[HSE06-D3(BJ)//r²SCAN+rVV10 with a ωB97M-V cluster correction] α-cristobalite SiO2(101) with 4.9 single silanols per nm², reaction O-B(OiPr)2* + H2O → O-B(OH)(OiPr)* + iPrOH (co-reactant's ligand exchange; following O-H* + B(OiPr)3 → O-B(OiPr)2* + iPrOH; the grafted B is bonded to one O of the surface), 1.63 nm² cell (remark: not checked against measurements): adsorption energy E_ads of the reactant (negative = exothermic) = -0.60 eV, ΔE from infinitely separated reactants to infinitely separated products = 0.55 eV, ΔE (separated reactants → adsorbed products, before desorption) = -0.35 eV, E_des of the gas-phase product = 0.90 eV
[rev-vdW-DF2] H2* + F* → HF* + H* step on the Si-terminated (110) facet of Mo5Si3 (remark: not checked against measurements): ΔrE for separately adsorbed species = 0.47 eV
[RPBE at r²SCAN's lattice] monoclinic ZrO2 [P21/c, #14], complex of nitrogen at the oxygen position and nitrogen at the oxygen position, charge +1, at a 3-fold site of O, C1 symmetry, local vibrational mode: the only one, mainly a stretch of N-N (remark: its lab check passed, but had no case like this): harmonic vibrational frequency = 1135 cm-1
[CCSD(T)//ωB97X-D3(BJ)] gas-phase ion-pair formation e⁻ + BCl2(OPh) → BCl(OPh)⁺ + Cl⁻ + e⁻ (remark: not checked against measurements): reaction threshold energy from thermochemistry at 0 K = 8.17 eV